Computed values

A (110) slab of MoRe2B6 (Cmcm) was studied in DFT (r2SCAN), where its vacuum work function equals 4.5 eV.
CeHfSbO6 (P-31c) (temperature: 300) was studied in DFT (r2SCAN) (remark: without scattering by spins), where its largest eigenvalue of κ_lat (r2SCAN, phonon BTE, T = 300 K) equals 7.48 W m-1 K-1, its Tr(κ_L)/3 of the isotopically pure material at 300 K (BTE, r2SCAN functional) equals 6.66 W m-1 K-1, its κ_L along a at 300 K (BTE, r2SCAN) equals 7.48 W m-1 K-1, its BTE-calculated b-direction phonon thermal conductivity κ_ph at 300 K in r2SCAN equals 7.48 W m-1 K-1 and its κ_L along c at 300 K (r2SCAN-BTE) equals 4.95 W m-1 K-1.
Within DFT (r2SCAN), Bi4Sc2In6Ga4O21 (Cm) is found to have an enthalpy of formation of -1.9 eV per atom.
Ta3SbS6 (P-62m) was studied in DFT (r2SCAN), where its mass density equals 6.96 g/cm^3, its ΔE vs. competing phases equals 58 meV atom⁻¹, its atomisation energy per atom equals 5.40 eV per atom and its density of states at the Fermi energy equals 0.09 per eV per atom.
BaGa2O4 (P63) was studied in DFT (r2SCAN), where its compression modulus equals 80 GPa.
Within optB86b-vdW, zinc blende CuCl is found to have a magnetization M of 0.0 μ_B/atom.
Within r2SCAN+rVV10, Be5P4F10 (P-4m2) is found to have a compression modulus of 52 GPa.
LiTi2N3 (Immm) was studied in fully quasi-harmonic phonons in HSE06 (with r2SCAN's k-mesh correction), where its full-QHA orientation-averaged linear expansion coefficient α_L at 300 K with the HSE06 hybrid functional equals 14.1 10⁻⁶/K.
CaNiSi2O6 (C2/c) was studied in r2SCAN+U, where its phonon mean free path at 50% cumulative lattice thermal conductivity at 300 K (BTE, r2SCAN+U) equals 26.5 nm and its Γ_4ph/Γ_total of heat-carrying phonons at 300 K (r2SCAN+U, BTE) equals 7.0 %.
Within DFT (r2SCAN), Mg2Hf3Ge3 (P63/mcm) is found to have a compression modulus of 110 GPa.
Na7Sr8Mg9 (R-3m) was studied in r2SCAN, Reuss's bound at 300 K, where its Reuss bulk modulus K_R at 300 K (r2SCAN) equals 15.8 GPa.
Within DFT (r2SCAN), the (110) surface of ScTiAu4 (P4/mmm) is found to have a vacuum work function of 4.4 eV.
A (100) slab of CaLa3Rh4O14 (Pmna) was studied in DFT (r2SCAN), where its specific surface energy equals 1.2 J m-2.
Mo8BS16Cl3 (R32) was studied in hybrid DFT (HSE06), where its calculated VBM–CBM gap equals 1.7 eV.
Within DFT (r2SCAN), Fe5O4S (P63/mmc) is found to have an enthalpy of formation of -1.0 eV per atom.
Within r2SCAN+rVV10, C2H4B7N7 (Pm) is found to have a mean atomic volume of 8 Å³ per atom.
Li3Sr2InO4 (R3m) was studied in hybrid DFT (HSE06), where its calculated VBM–CBM gap equals 1.6 eV.
Within rev-vdW-DF2, Bi4GeSe7 (P-3m1) is found to have a mean atomic volume of 28 Å³ per atom.
Within HSEsol, CsScSnS4 (P-1) is found to have a calculated VBM–CBM gap of 2.3 eV.
Ba2ZrNbO6 (Fm-3m) (bands: r2scan) was studied in constrained RPA (on r2SCAN's bands without spin), where its Hubbard parameter U of the frontier d bands in the constrained random-phase approximation equals 2.6 eV, its cRPA Hund's coupling J for the frontier d bands equals 0.24 eV, its cRPA U/W ratio of the frontier d bands equals 1.36 and its ratio (cost of electron transfer between two ions)/(orbital broadening by hopping) equals 0.98.
Within r2SCAN+rVV10, CsLaIn4I8 (P1) is found to have a mass density of 5.14 g/cm^3, a ΔE vs. competing phases of 39 meV atom⁻¹ and an atomisation energy per atom of 2.97 eV per atom.
Within r2SCAN+rVV10, BaScSi (P4/nmm) is found to have a mean atomic volume of 29 Å³ per atom.
Within hybrid DFT (HSE06), Ga2Ge2S7 (Imm2) is found to have a calculated VBM–CBM gap of 2.4 eV.
Within PBEsol with the coupling to phonons, Y3CO (Fddd) is found to have an electronic specific heat coefficient γ of 7.74 mJ/(mol K²).